DFT results

formula  space group  system  method  remark  result  experiment
Sc4Pt2CuAu  R-3m, rhombohedral  recoil-free γ-ray resonance absorption by gold-197  DFT-r2SCAN  -  ΔE_Q(Au) -0.16 mm/s; main component V_zz of the EFG tensor at Au -1.55 ×10²¹ V/m²; Au quadrupolar asymmetry parameter η_Q 0.00  -
a-La40O60 (at.%)  -  interstitial Cl atom (Cl_{i}), mean over sites  DFT-HSE06  this method failed its lab check; a learned potential made the glass; only 1 of 5 sites gave a value  U_eff = E(q+1) + E(q−1) − 2E(q) at q = 0 -1.74 eV  -
BaSrInGa  F-43m  -  DFT-r2SCAN  -  formation energy from the elements -0.44 eV atom⁻¹  -
P21/c ZnAs2(100) on Pm-3m Sr3BiN(110)  -  -  r2SCAN+rVV10 with HSE06 band edges  this method missed its lab check  barrier height for holes going from ZnAs2 to Sr3BiN -0.62 eV  -
ScTi5In2  Amm2, orthorhombic  -  DFT-r2SCAN  -  Weiss temperature 410 K  -
Ba2InTiSe5  Cmc21  -  r2SCAN+rVV10  -  antiferromagnetic ordering temperature 14 K; Weiss temperature 79 K; spin-wave velocity along the fastest direction 5.0 km s⁻¹  -
HfCrAs  P-62m, hexagonal  -  r2SCAN with spin–orbit coupling  -  m_orb(Hf) for M ∥ c -0.028 μ_B; m_orb(Cr) for M ∥ c -0.008 μ_B; orbital magnetic moment of hafnium with spins along the a axis -0.026 μ_B; orbital magnetic moment of chromium with spins along the a axis -0.004 μ_B  -
ordered Ag2Te0.75Se0.25  P1, triclinic  electron carriers  r2SCAN with spin–orbit coupling  The undoped crystal's own electrons and holes change the coefficient by 10 μV/K or more up to 10¹⁹ per cm³ at 600 K and up to 10¹⁹ at 900 K, and the second set's often at heavier doping and lower temperature too. Those values hang on the gap, and on giving electrons and holes the same relaxation time. r2SCAN usually makes a gap too narrow. HSE06 gives these bands a gap of 0.56 eV  peak relaxation-time-normalized power factor at 900 K 12 ×10¹⁰ W/(m K² s)  -
Hf2RuIr  Cmcm  193Ir Mössbauer spectrum  DFT-r2SCAN  -  ΔE_Q(Ir) 2.90 mm/s; main component V_zz of the EFG tensor at Ir 18.3 ×10²¹ V/m²; Ir quadrupolar asymmetry parameter η_Q 0.41  -
VCu5Zn4  P4/mmm, tetragonal  -  DFT-r2SCAN  -  distance to the convex hull 32 meV/atom  -
RbAuO2  Cmcm  197Au Mössbauer spectrum  DFT-r2SCAN  -  ΔE_Q(Au) -1.51 mm/s; main component V_zz of the EFG tensor at Au -13.4 ×10²¹ V/m²; Au quadrupolar asymmetry parameter η_Q 0.62  -
Mg2CrPt9  P4/mmm, tetragonal  -  r2SCAN with spin–orbit coupling  -  Cr orbital moment for magnetization along the b axis 0.075 μ_B; orbital magnetic moment of chromium with spins along the a axis 0.067 μ_B  -
Cr3Rh5  Amm2, orthorhombic  -  DFT-r2SCAN  -  distance to the convex hull 5 meV/atom  -
BaRhIrSi2  I-4m2, tetragonal  recoil-free γ-ray resonance absorption by iridium-193  DFT-r2SCAN  -  ΔE_Q(Ir) 1.75 mm/s; main component V_zz of the EFG tensor at Ir 11.4 ×10²¹ V/m²; Ir quadrupolar asymmetry parameter η_Q 0.00  -
Co2Ni2Pt7  P-1  -  DFT-r2SCAN  -  main component V_zz of the EFG tensor at Co -3.06 ×10²¹ V/m²  -
MgCu2  Fd-3m  -  vdW-DF2  -  sound velocity, longitudinal 4.52 km s⁻¹; shear sound velocity 2.23 km s⁻¹; Debye temperature (Θ_D) 296 K  Debye temperature 336 K (C15, from elastic constants)